| Compound | Space group | System | Functional | Remark | Result |
|---|---|---|---|---|---|
| Al-doped wurtzite Ga0.75Sc0.25N with Al on 33.3% of cation sites | - | zero stress, one Ga20Al16Sc12N48 special quasirandom structure (SQS) | r²SCAN | not checked against measurements | longitudinal sound velocity v33^D 8.07 km s⁻¹ |
| bare Mo(110) versus amorphous SiO2 with 4.1 OH per nm² | - | initial uptake of bis(cyclopentadienyl)dihydridomolybdenum after the inhibitor aniline (100 Pa; a full layer wherever it stays), precursor at 10 Pa | transition-state theory on rev-vdW-DF2//r2SCAN+rVV10 (no better than guessing on published processes) | this method missed its lab check on sticking probabilities; first steps on ideal surfaces, not a film's selectivity; one patch of a glass that a learned potential made; the limits are for a further step that takes 1 s or no time; the slab has a lower form; this approach missed its lab check on selectivity; uptake on Mo(110) is rough; uptake on SiO2 may be too high | log10 uptake-rate ratio, Mo(110) over SiO2, at 150 °C (lower bound) -18.3; log10 uptake-rate ratio, Mo(110) over SiO2, at 250 °C (lower bound) -15.0; upper end of the range of log10(rate on Mo(110) / rate on SiO2) for uptake at 150 °C -15.3; upper end of the range of log10(rate on Mo(110) / rate on SiO2) for uptake at 250 °C -12.6 |
| polar o-phase (Pca21) Hf0.5Zr0.5O2 containing uncompensated O vacancies at a site concentration of 1.56% | - | (111) film with εxx = εyy = +2% in the film plane, one quasirandom Hf16Zr16O63 supercell, monodomain, index 1 for the long axis, index 3 for the polarization direction relative to fluorite | GGA-PBEsol | not checked against measurements | elastic modulus C44 80 GPa; elastic modulus C55 70 GPa; elastic modulus C66 111 GPa |
| breaking of the Ti-O bond in a cluster model of TiO2, TiF3-OTi(OH)3, on reaction with OH⁻ in the aqueous phase | - | explicit solvation by 3 extra waters, 1 molar etchant, hydrolytic mechanism | B3LYP-D4/C-PCM | this method missed its lab check; the metal has fewer neighbors than in many solids, so may react far more easily than its film; the metal may hold too few waters; ωB97M-V's barriers on metals are below measured ones; forms with a further bridge, which can be much lower, were left out | Gibbs free energy increase at 25 °C between the two points that define the ωB97M-V barrier 47.8 kJ mol⁻¹ |
| hydroxylated monoclinic HfO2(-111), with 2.3 terminal OH and 2.3 bridging OH per nm² | - | band of the bend of OH bonded to two Hf (the lower in wavenumber of 2 such; one mode per cell) at the reacting site before the step OH* + CF3COOH → O2CCF3* + H2O, 1.3 nm² cell | GGA-PBEsol | not checked against measurements | surface-normal component of the infrared intensity per cell 25 km/mol |
| a-InGaO (In:Ga = 1:5) | - | O atom (bonded to 3 Ga; 2.90 Å from the defect) at interstitial H (charge -1; as H on metal; nearest metals Ga at 1.6 Å, Ga at 2.6 Å, Ga at 3.1 Å, Ga at 3.2 Å and Ga at 3.3 Å) | HSE06 on r2SCAN geometries | such values missed their lab check; a learned potential made the glass; usually not the lowest form at this charge | nuclear quadrupole coupling constant C_Q of ¹⁷O 4.74 MHz |
| clean Cu(111) | - | reaction [Cl]* + Ru(EtCp)2 → EtCp* + [Cl]Ru(EtCp) (Ru(EtCp)2 = bis(ethylcyclopentadienyl)ruthenium) at a full inhibitor layer of trichloro(propyl)silane (bound by Si(nPr)Cl3 → SiC3H7Cl2* + Cl*; 2.0 per nm²), 1.48 nm² surface unit cell | rev-vdW-DF2//r2SCAN+rVV10 | not checked against measurements | ΔEr for non-interacting reactants going to non-interacting products 2.66 eV |
| beta-Si3N4 | - | As substituting for N (As_N), defect conc. 1E20/cm3, charge-neutral, N site (Wyckoff 6h), off-center As in the optimized geometry | PBEsol (partly with r2SCAN force constants) + T-matrix and Boltzmann transport | the same calculation in r2SCAN missed its lab check; this method makes the pure crystal's conductivity far too high | average defect scattering rate of 2 THz phonons from the force-constant difference alone 0.81 ns⁻¹; average defect scattering rate of 3 THz phonons from the force-constant difference alone 9.5 ns⁻¹; average defect scattering rate of 4 THz phonons from the force-constant difference alone 18 ns⁻¹; average defect scattering rate of 6 THz phonons from the force-constant difference alone 130 ns⁻¹; average defect scattering rate of 8 THz phonons from the force-constant difference alone 130 ns⁻¹; average defect scattering rate of 12 THz phonons from the force-constant difference alone 110 ns⁻¹ |
| a-Ta2O5 (4.7 OH/nm²) | - | reaction [C4H9S]* + MoO2Cl2 → Cl* + [C4H9S]MoO2Cl at a full inhibitor layer of butanethiol (bound by BuSH + OH* → C4H9S* + H2O; 3.1 per nm²), less one molecule per cell,, 1.27 nm² surface unit cell | r2SCAN+rVV10 | one patch of a glass that a learned potential made; the slab has a lower form | r‡(Mo–S) for the reacting atoms 2.62 angstrom; r‡(Cl–Ta) for the reacting atoms 3.71 angstrom; r‡(Mo–Cl) for the reacting atoms 2.36 angstrom; r‡(S–Ta) for the reacting atoms 2.48 angstrom |
| amorphous oxide with a metal composition of In:Ga:Zn = 10:1:1 | - | O atom (bonded to 4 In at 2.02 to 2.63 Å), pristine, quenched model 3 | r²SCAN | such values missed their lab check; a learned potential made the glass | nuclear quadrupole coupling constant C_Q of ¹⁷O 3.34 MHz; asymmetry parameter of the nuclear quadrupole interaction 0.69 |
| 2:1:1 amorphous In-Ga-Zn oxide (In:Ga:Zn atomic ratio) | - | - | r²SCAN | a learned potential made the glass; not checked against measurements | mean electron effective mass, me* 0.222 m0 |
| clean RuAl(110) | - | surface Al atom (bonded to 6 Ru and 3 Al, and to F of the adsorbate; 0.1 Å above the adsorbate-free surface's top heavy atom) beside adsorbed atomic F, θ = 1.00 nm⁻² | r2SCAN ΔSCF on r2SCAN+rVV10 geometries | its lab check passed, but had no case like this; its calibration, in a metal, may not carry over | binding energy of the Al 2p3/2 photoemission line (zero at the Fermi level, calibrated using one measured line) 72.32 eV |
| bare Mo(110) | - | C atom (bonded to 2 C and N, and to Mo of the surface; C-C 1.41 to 1.45 Å, C-N 1.43 Å, C-surface Mo 2.47 Å) of intact adsorbed benzotriazole, coverage 0.89 per nm² | RPBE ΔSCF on r2SCAN+rVV10 geometries | its lab check passed, but had no case like this | binding energy of the C 1s photoemission line (zero at the Fermi level, calibrated using one measured line) 285.69 eV |
| InAs | F-43m | interstitial H at the antiphase boundary on (110), after sliding sideways from the ideal structure, charge +1 | r²SCAN | not checked against measurements | segregation energy for the most stable site in the planar fault, with negative values meaning binding -0.559 eV |
| five-coordinate site of α-AlF3(01-12) | - | reaction Al* + 3 F* + 3 HCl(g) → Al vacancy + AlCl3(g) + 3 HF(g) at a top Al atom (originally bonded to 5 F), surface unit cell of 1.92 nm² | rev-vdW-DF2//r2SCAN+rVV10 | r2SCAN+rVV10 missed its lab check on which materials etch | energy of the overall reaction per atom removed 5.48 eV |
| a-InZnO (In:Zn = 1:5) | - | O atom (bonded to 1 In and 3 Zn at 1.94 to 2.42 Å), pristine, quenched model 1 | HSE06 on r2SCAN geometries | such values missed their lab check; a learned potential made the glass | nuclear quadrupole coupling constant C_Q of ¹⁷O 4.12 MHz |